Simulation summary

PBEsol on r2SCAN geometries predicts that Fe incorporated on the Pd sublattice (Fe$_{\mathrm{Pd}}$) in Pd$_{2}$Si (P$\bar{6}$2m, No. 189) (lowest-energy inequivalent site, rich limits bounded by the elemental phases or spontaneous vacancy formation, competing compounds not considered) (remark: not checked against measurements) has a solution energy of Fe under Pd-rich conditions, relative to bulk Fe of 1.48 eV and a solution energy of Fe under Si-rich conditions, relative to bulk Fe of 0.33 eV. r2SCAN+rVV10 gives the band of the antisymmetric C-H stretch of CH3 bonded to Al and Ru (one mode per cell) at the reacting site after the step AlMe3 → AlMe2* + Me* on uncovered (0001) face of ruthenium (lateral cell size 1.0 nm²) (remark: such values missed their lab check in r2SCAN+rVV10; the product may have lower forms) a vibrational frequency in the harmonic approximation of 3036 1/cm, an anharmonic frequency (Morse estimate) of 2903 1/cm and a harmonic frequency with H replaced by D of 2246 1/cm. LAK on r2SCAN geometries gives an In atom (bonded to 6 O; 2.61 Å from the defect) at interstitial H (charge -1; as a hydroxyl; nearest metals Ga at 2.3 Å, In at 2.6 Å, In at 2.8 Å, In at 2.8 Å and Ga at 3.0 Å) in amorphous In-Ga-Zn-O (In:Ga:Zn = 3:1:2) (remark: such values missed their lab check, which had only other elements; a learned potential made the glass; it may ionize in a larger cell; metals trap two of the electrons, and in HSE06 such forms are almost never as stable as charge +1) a ¹¹⁵In quadrupole coupling C_Q (eQV_zz/h) of 153 MHz. HSE gives Sc on Hf's site next to Ta on Hf's site in HfZrO4 (Pc) (polar orthorhombic phase, Hf and Zr in alternate (001) planes, charge +1, spin 1/2, about C1 symmetry, nucleus: Ta with 7 O at 1.92 to 2.24 Å, part of the defect, 4.35 Å from the atom with the most spin) (remark: transition-metal guests' couplings missed their lab check; the isotropic part lacks core polarization; in a test radical the isotropic part was over 25% off the all-electron value) a ¹⁸¹Ta anisotropic hyperfine parameter b (A∥ = a + 2b) of 0.69 MHz. ωB97M-V//r2SCAN+rVV10 predicts that the ligand transfer O* + Hacac → O-H* + acac*, which hands acac to a top Ni atom (originally bonded to 5 O) on clean NiO(100) slab (lateral cell area of 1.38 nm²) (remark: not checked against measurements) has an initial-state adsorption energy E$_{ads}$ (negative values indicate binding) of -1.16 eV and an energy change from the separated reactants to the product of -1.40 eV. GGA-PBEsol gives O_i at the pure edge dislocation, b = (1/2)⟨110⟩, in Ag (Fm$\bar{3}$m, No. 225) (dislocation with b = 1/2⟨110⟩ lying along ⟨112⟩ in the (111) slip plane, defect–image distance 9.9 Å along the line) a nearest-neighbor distance of O at the dislocation core of 2.20 angstrom, a Löwdin Q(O), core site of -1.01 e, a lowest-energy site to core center distance of 6.4 angstrom and an excess Voronoi volume of its most stable site in the clean dislocation core of 4.2 %. PBE0-D3(BJ)//ωB97X-D3(BJ) gives the gas-phase ligand-exchange reaction Ti(CH$_{3}$CH(CH$_{3}$)O)4 + SiH$_{2}$Cl$_{2}$ → Ti(CH$_{3}$CH(CH$_{3}$)O)3Cl + SiH$_{2}$ClOCH(CH$_{3}$)$_{2}$ (remark: not checked against measurements) a H(products) − H(reactants) at 298 K of -43.1 kJ mol⁻¹. optB88-vdW//rev-vdW-DF2 gives WOCl$_{4}$* dissociation into WOCl$_{3}$* and Cl* on the Si-terminated (112) surface of tetragonal WSi$_{2}$ with 18.5 preadsorbed W atoms per nm² (simulation cell of 1.24 nm² in the surface plane) (remark: the same calculation in rev-vdW-DF2 missed its lab check on clean surfaces' barriers; the layer is metastable; the clean surface was searched harder than the layer; the clean surface's value is doubtful; further bonds break past the saddle) a transition-state destabilisation relative to the clean surface, both energies referenced to the gas (positive = less stable) of -5.12 eV. PBE0-D3(BJ)//ωB97X-D3(BJ) predicts that the gas-phase reaction Zr(N(CH3)2)4 + Si(NH2)4 → Zr(N(CH3)2)3(NH2) + Si(NH2)3(N(CH3)2) (second reactant: a molecular model of an amino group; surface modeled: silicon nitride) (remark: not checked against measurements) has a H(products) − H(reactants) at 298 K of 10.3 kJ mol⁻¹. RPBE at r2SCAN's lattice predicts that Al on Y's site next to N on O's site in cubic Y2O3 (Ia-3) (charge +4, C1 symmetry, local vibrational mode: the 2nd highest of 6, an asymmetric O-N-O stretch) (remark: its lab check passed, but had no case like this) has a vibrational frequency in the harmonic approximation of 906 1/cm. r²SCAN gives CdTe (space group F-43m) doped with 2.3×10²⁰ cm⁻³ Al occupying 1.56% of the Cd sublattice (periodically repeated neutral impurities, r2SCAN+rVV10 lattice of the pure host) (remark: not checked against measurements) a (E$_{F}$ − E$_{CBM}$)_SOC − (E$_{F}$ − E$_{CBM}$)_noSOC for the rigid-band pristine host with the same number of electrons of 0.012 eV. HSE predicts that Ga on Zr's site next to interstitial F in monoclinic ZrO2 (P21/c) (charge -1, spin 1/2, about C1 symmetry, nucleus: O with 3 Zr at 2.05 to 2.11 Å, 4.59 Å from the atom with the most spin) (remark: this charge is never the stable one) has an oxygen-17 hyperfine interaction tensor eigenvalue closest to zero of -1.25 MHz, a principal component of A(¹⁷O) with the second-largest magnitude of -1.44 MHz, a ¹⁷O HFC principal value A$_{ii}$ (greatest in magnitude) of -10.0 MHz and a core-polarization contribution to the ¹⁷O isotropic hyperfine coupling constant of 2.33 MHz. rev-vdW-DF2//r2SCAN+rVV10 gives the etch step (*Si)SiF3 + HCl(g) → *SiH + SiClF3(g) (HCl breaking the last Si-Si back bond; once the site has reacted with 2 HF) on (110)-oriented silicon in which every top surface atom carries one H atom (periodic slab with a lateral area of 1.25 nm²) (remark: r2SCAN+rVV10 missed its lab check on barriers; a lower path may exist) an E(TS) − E(adsorbed reactants) of 2.52 eV and a ΔE$_{TS}$ vs. isolated reactants of 2.35 eV. LAK on r2SCAN geometries gives a Zn atom (bonded to 3 O and 1 H; to 4 O without the defect; 1.81 Å from the defect) at an O vacancy holding one H (charge +1; as H on metal; the missing O was bonded to 1 Ga and 2 Zn; nearest metals Ga at 1.8 Å, Zn at 2.1 Å, Zn at 2.8 Å, Zn at 3.2 Å and Zn at 3.3 Å) in amorphous In-Ga-Zn oxide (In:Ga:Zn = 1:1:4) (remark: such values missed their lab check; a learned potential made the glass) an electric quadrupole interaction constant C_Q(⁶⁷Zn) of 18.7 MHz. rev-vdW-DF2 predicts that an ordered monolayer of the alkyne C12H5F17 (R-C≡CH → RCC* + ½ H2, R = 1H,1H,2H,2H-perfluorodecyl) on bare Cu(100) (2.25 molecules per nm², 1 per cell) (remark: not checked against measurements) has an energy of reaction per attached molecule starting from the unfunctionalised substrate and the gas (negative if downhill) of -1.69 eV, an energy change per unit area on reaction of the gas with the uncoated surface (negative if energy is released) of -3.8 eV/nm² and a WF of the uncoated surface of 4.81 eV. r2SCAN+rVV10 predicts that pristine rutile TiO$_{2}$(110) after substitution of 2 Br for each of 5.2 O/nm² (lateral cell area of 1.15 nm²) (remark: a rebuilt layer, which a real surface needn't reach; sensitive to the slab's thickness) has a vacuum potential energy step change from the unmodified surface, relative to the deep-slab potential of 0.93 eV. r2SCAN with semicore states predicts that an O atom (bonded to 2 Ga and 1 Zn at 1.89 to 1.93 Å) in amorphous In-Ga-Zn-O (In:Ga:Zn = 1:1:2) (defect-free, melt-quenched sample 8) (remark: such values missed their lab check; a learned potential made the glass) has a ¹⁷O quadrupolar coupling constant C_Q of 3.41 MHz. r²SCAN gives diffusion of the interstitial H along the coincidence interface of Si-terminated NiSi2(111) with N-terminated TiN(111) (matched at 7:12 surface cells, rotated by 10.9°, TiN strained by -2.8% and -2.8%) (remark: this method missed its lab check; an idealized interface) an energy change on moving the defect from bulk NiSi$_{2}$ to the boundary (negative if energetically favourable) of -1.77 eV. PBE0-D3(BJ)/SMD//B3LYP-D4 gives the Zn-O bond-breaking reaction between HCl and Zn(OH)(H$_{2}$O)$_{2}$-OZn(OH)(H$_{2}$O)$_{2}$ in water (model cluster for oxides of In, Ga, Zn or Sn, including IGZO and ITO) (3 additional explicit water molecules, 1 M preassociated etchant, incoming ligand binds to the metal first) (remark: this method missed its lab check; the metal has fewer neighbors than in many solids, so may react far more easily than its film; the metal may hold too few waters; ωB97M-V's barriers on metals are below measured ones; forms with a further bridge, which can be much lower, were left out) a Gibbs free energy of activation ΔG‡ at 25 °C for the greatest climb from the reactants or any previously reached minimum of 40.3 kJ mol⁻¹ and a log10 k (Eyring, per bond, k in s⁻¹, 25 °C, 1 M preassociated etchant) of 5.7. HSE predicts that a Si dangling bond (backed by two O and one Si) with added CH3 near the interface of SiO2 on Si0.75Ge0.25(110) strained to Si (in the amorphous SiO$_{2}$, 1.4 Å away from interface 1) (remark: one site in one model; the site was built around H, so may be tight; a lower structure may be missing; not checked against measurements) has a passivation reaction energy (negative if exothermic) exchanging atoms with graphite and H2 molecules (Fermi level at mid-gap of Si0.75Ge0.25) of -2.06 eV and a reaction energy for defect + CH$_{4}$ → passivated defect + 1/2 H$_{2}$ (negative if exothermic), Fermi level at midgap of Si$_{0.75}$Ge$_{0.25}$ of -0.69 eV. r2SCAN+rVV10 predicts that (La, H)-codoped Hf$_{0.5}$Zr$_{0.5}$O$_{2}$ in the antipolar Pbca structure (3.12% cation and 1.56% anion substitution, respectively) (zero external stress, random alloy modelled by one Zr$_{16}$Hf$_{15}$LaO$_{63}$H SQS) has a volume per cation site of 33.57 Å³. r2SCAN with semicore states predicts that an O atom (bonded to 1 In, 1 Ga and 1 Zn at 1.83 to 2.20 Å) in amorphous In-Ga-Zn-O (In:Ga:Zn = 1:3:2) (defect-free, melt-quenched sample 8) (remark: such values missed their lab check; a learned potential made the glass) has a ¹⁷O quadrupolar coupling constant C_Q of 4.87 MHz. r2SCAN+rVV10//rev-vdW-DF2 gives the reaction Mo(CH2CHCH2)Cp(CO)2* + O* → Mo(CH2CHCH2)Cp(CO)* + CO2* on Mo(110) precovered with 9.1 O per nm² (1.75 nm² cell) (remark: the same calculation in rev-vdW-DF2 missed its lab check on clean surfaces' barriers; the barrier may be too high, as the path starts above the reactants' lowest state; a lower path, on which other bonds change too, may exist; no saddle, and the path may rise further) an activation energy along the proposed path, from separately adsorbed reactants of 1.93 eV. LAK with a full core hole on r2SCAN geometries predicts that an O atom (of a hydroxyl; neighbours Zn at 1.98 Å (which has 4 O), Zn at 2.00 Å (4 O), Zn at 2.09 Å (4 O); H at 1.022 Å; 1.02 Å from the defect) at interstitial H (charge +1; as a hydroxyl; nearest metals Zn at 2.3 Å, Zn at 2.3 Å, Zn at 2.7 Å, Zn at 2.7 Å and Ga at 2.8 Å) in amorphous In-Ga-Zn-O (In:Ga:Zn = 2:1:3) (smeared by 1 eV, energy axis anchored to the peak position measured for ZnO) (remark: such values missed their lab check; a learned potential made the glass) has an oxygen K-edge XAS onset (0.25 Mb cross-section threshold) of 533.27 eV, a spectral centroid E$_{c}$ of the oxygen K-edge absorption in the range 528 to 548 eV of 539.86 eV, an O K-edge XANES peak energy (peak 1 of 2) of 536.4 eV and an energy position of oxygen K-edge XANES peak 2 of 2 of 540.9 eV. HSE06 ΔSCF on r2SCAN geometries predicts that an O atom (neighbours Ga at 1.81 Å (which has 3 O), Zn at 1.93 Å (4 O), Zn at 1.98 Å (4 O); 2.87 Å from the defect) at an O vacancy holding one H (charge +1; as H on metal; the missing O was bonded to 1 Ga and 3 Zn; nearest metals Zn at 1.9 Å, Ga at 2.0 Å, Zn at 2.0 Å, Zn at 2.4 Å and Zn at 3.1 Å) in amorphous Ga-Zn oxide (Ga:Zn = 1:5) (remark: not checked against measurements; a learned potential made the glass; without the cell's charged background, about 0.2 eV higher per unit of positive charge) has an O 1s XPS binding energy shift vs. the mean over O atoms in the defect-free film of -0.55 eV. r2SCAN+rVV10 gives the ligand transfer O* + CH3COCl → O-CO(CH3)* + Cl*, which hands Cl to a top Zn atom (originally bonded to 3 O) on bare wurtzite ZnO(10-10) (1.34 nm² cell) a ΔZPE of adsorption before reaction of 0.03 eV and a ZPVE correction to ΔE$_{rxn}$ (product relative to separated reactants) of 0.06 eV. HSE predicts that the Y–vacancy complex (Y$_{\mathrm{Hf}}$–Va$_{\mathrm{O}}$) in monoclinic HfO$_{2}$ (3-coordinate O site, mean O–Hf bond length 2.08 Å, spin-only moments 0 μB (charge +1) and 1 μB (charge 0), charge 0 in a higher-lying local minimum) (remark: such values missed their lab check) has a reorganisation energy λ for q = +1, starting at the q = 0 equilibrium geometry of 1.29 eV, a S (q = +1, from the q = 0 geometry) of 41, an effective phonon frequency ħΩ for charge state +1 in the +1/0 configuration coordinate diagram of 27 meV, a reorganisation energy λ for q = 0, starting at the q = +1 equilibrium geometry of 1.31 eV, a S (q = 0, from the q = +1 geometry) of 40 and an effective phonon frequency ħΩ for charge state 0 in the +1/0 configuration coordinate diagram of 28 meV. binary-encounter-Bethe (BEB) theory on G0W0 levels//ωB97X-D3(BJ) gives gaseous LaH(NEtMe)2 (name: bis(ethylmethylamido)hydridolanthanum) (remark: not checked against measurements) a ⟨σ$_{ion}$ v⟩ for Maxwellian electrons at kT_e = 2 eV of 1.9e-15 m³/s, a ⟨σ$_{ion}$ v⟩ for Maxwellian electrons at kT_e = 3 eV of 1.1e-14 m³/s, a ⟨σ$_{ion}$ v⟩ for Maxwellian electrons at kT_e = 5 eV of 5.5e-14 m³/s and a ⟨σ$_{ion}$ v⟩ for Maxwellian electrons at kT_e = 10 eV of 2.4e-13 m³/s. r²SCAN predicts that an O vacancy with added 2 F near the interface of SiO2 on the polar faces of 4H-SiC (0.7 Å into a-SiO$_{2}$ from interface 2 (a-SiO$_{2}$ on C-face (000$\bar{1}$) 4H-SiC)) (remark: one site in one model; shallow levels aren't counted; its depth differs with its charge) has a q(E$_{F}$ = E$_{VBM}$), 4H-SiC of 0.00 e and an equilibrium charge state at E$_{F}$ = E$_{C}$ in 4H-SiC of -2 e. GGA-PBEsol gives 2-atom Zn cluster on the unpassivated (001) surface of β-Mo$_{2}$N-type tetragonal W$_{2}$N (unreacted adsorbed state) (remark: the same calculation in r2SCAN+rVV10 missed its lab check; the surface is metastable, as it has a lower form) an E$_{upright}$/heaped − E$_{flat}$ of 0.96 eV. HISS gives Cd incorporated on the Ga sublattice (Cd$_{\mathrm{Ga}}$) in monoclinic Ga$_{2}$O$_{3}$ (Ga site with 6 O ligands, mean bond length 2.00 Å, net spin moment 1 μB when the charge is 0 and 0 μB when it is -1) (remark: such values missed their lab check) a vertical photoluminescence energy for electron capture at charge 0 of 2.61 eV and a vertical optical ionization energy, electron to the conduction band, initial charge state -1 of 4.95 eV. RPBE//rev-vdW-DF2 predicts that O transfer from adsorbed CH$_{3}$O to the Si/Ti-terminated C54-TiSi$_{2}$(131) surface (unit cell with a < b < c) to give CH$_{3}$* and O* has a transition-state energy relative to the adsorbed reactant of 1.79 eV.